First-principles data

| Formula | Case | Functional | Remark | Nearest-neighbor distance from adsorbate Si to surface Si [angstrom] | Longest Si-H bond length in the adsorbate [angstrom] | Longest Si-Si bond length in the adsorbate [angstrom] |
|---|---|---|---|---|---|---|
| SiH₃SiH₂SiH₂ on CH₃O-covered, Si-terminated TaSi₂(101̄2) (CH₃O coverage 7.9 nm⁻²) | 1.53 nm² surface supercell | rev-vdW-DF2 | the surface itself rearranges; the layer rearranges into a lower form than its reference; the layer has a lower arrangement that the search missed; the search may have missed a lower arrangement of the layer; may include a further rebuilding of the surface | 2.40 | 1.51 | 2.37 |
| SiH3SiHSiH3 adsorbed on Si-terminated PtSi(011) (axes b < a < c) precovered with 3.8 CH3 per nm² | 1.58 nm² cell | rev-vdW-DF2 | - | 2.36 | 1.50 | 2.36 |